With DFT-r2SCAN, we obtain for anatase TiO2 (I41/amd) with H on 3.12% of the O sites (1.8×10²¹ cm⁻³) (periodic array of neutral dopants, at the undoped r2SCAN lattice, no spin-orbit coupling) (remark: not checked against measurements) a shift on doping of the lowest level into which the valence band edge splits of -0.138 eV, a spectral weight of the lowest level into which the valence band edge splits of 7 %, a shift on doping of the second-lowest level into which the valence band edge splits of -0.081 eV and a spectral weight of the second-lowest level into which the valence band edge splits of 76 %.

Calculations on heavily zinc-doped 3C-SiC (F-43m, doping concentration 3.0×10²¹ cm⁻³, 6.25% Si-site substitution) (periodic array of neutral dopants, at the undoped r2SCAN lattice, no spin-orbit coupling) with HSE06 on r2SCAN geometries (remark: not checked against measurements; its carriers are neither clearly free nor bound; the valence band edge is ill-defined) yield a shift on doping of the lowest level into which the valence band edge splits (minority spin) of -0.407 eV, a spectral weight of the lowest level into which the valence band edge splits (minority spin) of 51 %, a shift on doping of the second-lowest level into which the valence band edge splits (minority spin) of 1.082 eV and a spectral weight of the second-lowest level into which the valence band edge splits (minority spin) of 43 %.

Calculations on InGaZnO$_4$:Mn (R3m, 11.1% substitution on the Zn site, [Mn] = 1.4×10²¹ cm⁻³) (crystal with Ga and Zn in separate layers, periodic array of neutral dopants, at the undoped r2SCAN lattice, no spin-orbit coupling) with TASK on r2SCAN geometries (remark: not checked against measurements; the valence band edge is ill-defined) yield a shift on doping of the lowest level into which the valence band edge splits (majority spin) of -0.220 eV, a spectral weight of the lowest level into which the valence band edge splits (majority spin) of 58 %, a shift on doping of the second-lowest level into which the valence band edge splits (majority spin) of 1.116 eV and a spectral weight of the second-lowest level into which the valence band edge splits (majority spin) of 32 %.

Calculations on 2H-WSe$_2$ (space group P63/mmc) with N replacing 1% of the Se atoms (3.2×10²⁰ cm⁻³) (bulk layered crystal, periodic array of neutral dopants, at the undoped r2SCAN+rVV10 lattice, no spin-orbit coupling) with r2SCAN on r2SCAN+rVV10 geometries (remark: not checked against measurements; its carriers are neither clearly free nor bound; the valence band edge is ill-defined) yield a shift on doping of the lowest level into which the valence band edge splits (minority spin) of -0.285 eV, a spectral weight of the lowest level into which the valence band edge splits (minority spin) of 31 %, a shift on doping of the second-lowest level into which the valence band edge splits (minority spin) of 0.189 eV and a spectral weight of the second-lowest level into which the valence band edge splits (minority spin) of 66 %.

With LAK on r2SCAN geometries, we obtain for BAs (F-43m) with O on 1.56% of the As sites (5.7×10²⁰ cm⁻³) (periodic array of neutral dopants, at the undoped r2SCAN lattice, site symmetry mm2, no spin-orbit coupling) (remark: not checked against measurements; another form is close in energy, and other methods may prefer it) a shift on doping of the lowest level into which the valence band edge splits (majority spin) of -0.181 eV, a spectral weight of the lowest level into which the valence band edge splits (majority spin) of 11 %, a shift on doping of the second-lowest level into which the valence band edge splits (majority spin) of -0.075 eV, a spectral weight of the second-lowest level into which the valence band edge splits (majority spin) of 58 %, a shift on doping of the third-lowest level into which the valence band edge splits (majority spin) of 0.138 eV and a spectral weight of the third-lowest level into which the valence band edge splits (majority spin) of 21 %.

With HSE06 on r2SCAN geometries, we obtain for Zn2SnO4 (P4122) with Ge on 12.5% of the Zn sites (3.1×10²¹ cm⁻³) (periodic array of neutral dopants, site beside 4 O, at the undoped r2SCAN lattice, site symmetry 2, no spin-orbit coupling) (remark: not checked against measurements; another form is close in energy, and other methods may prefer it) a shift on doping of the lowest level into which the valence band edge splits of -0.064 eV, a spectral weight of the lowest level into which the valence band edge splits of 49 %, a shift on doping of the second-lowest level into which the valence band edge splits of 0.017 eV and a spectral weight of the second-lowest level into which the valence band edge splits of 41 %.